First-principles data

The oxygen–vacancy complex (O_i–Va_Si) in cubic osmium monosilicide (OsSi) (space group #221) was studied in LAK + defect scattering theory (remark: not checked against measurements; spin-orbit coupling would change it), where its dρ_0/dc (c → 0) equals 49.6 μΩ cm per at.%.
Within r²SCAN + defect scattering theory, N at a vacancy of Al near Al on Hf's site in orthorhombic HfAl (space group #63) (remark: not checked against measurements; another form has nearly the same energy) is found to have a Δρ0,avg/c in the dilute limit of 55.6 μΩ cm per at.%, a residual resistivity increase per at.% of defects along [100], dilute limit of 22.8 μΩ cm per at.%, a residual resistivity increase per at.% of defects along [010], dilute limit of 78.3 μΩ cm per at.% and a Δρ0,c per at.% in the dilute limit of 65.6 μΩ cm per at.%.
P on Si's site near Si on Ni's site in orthorhombic dinickel silicide (Ni2Si) (space group #62) (replacing one 4c Ni atom whose nearest neighbor is Si at 2.29 Å) was studied in LAK + defect scattering theory (remark: not checked against measurements; another form has nearly the same energy), where its Δρ0,avg/c in the dilute limit equals 26.5 μΩ cm per at.%.
O at a vacancy of Pt near Pt on Al's site in Pt2Al3 (space group P-3m1) (replacing one 1a Al atom) was studied in PBEsol + defect scattering theory (remark: not checked against measurements), where its Δρ0,avg/c in the dilute limit equals 47.2 μΩ cm per at.%.
Interstitial O next to a vacancy of Al in Al3Lu (space group Pm-3m) (in a hole beside the vacant site) was studied in r²SCAN + defect scattering theory (remark: not checked against measurements; another form may be the real one), where its dρ_0/dc (c → 0) equals 18.6 μΩ cm per at.%.
Interstitial F next to a vacancy of Al in Al (space group Fm-3m) was studied in RPBE + defect scattering theory, where its dρ_0/dc (c → 0) equals 3.36 μΩ cm per at.%.
Within LAK + defect scattering theory, interstitial W next to a vacancy of Si in NiSi2 (space group Fm-3m) (in a hole beside the vacant site) (remark: not checked against measurements; the real crystal may never be dilute in its defects) is found to have a dρ_0/dc (c → 0) of 32.9 μΩ cm per at.%.
Within r²SCAN + defect scattering theory, H at a vacancy of Cu near Cu on Al's site in monoclinic CuAl (space group #12) (replacing one 4i Al atom whose nearest neighbor is Cu at 2.43 Å, cell with β = 125°) (remark: not checked against measurements) is found to have a Δρ0,avg/c in the dilute limit of 8.04 μΩ cm per at.%, a residual resistivity increase per at.% of defects along [100], dilute limit of 9.50 μΩ cm per at.%, a residual resistivity increase per at.% of defects along [010], dilute limit of 7.09 μΩ cm per at.% and a Δρ0,c per at.% in the dilute limit of 6.22 μΩ cm per at.%.
Within RPBE + defect scattering theory, one excess Ti atom in tetragonal titanium trialuminide (Al3Ti) (space group #139) (having taken the site of one Al, which it pushed off, D022 structure) (remark: not checked against measurements; a host atom left its site as it relaxed) is found to have a Δρ0,avg/c in the dilute limit of 33.9 μΩ cm per at.%.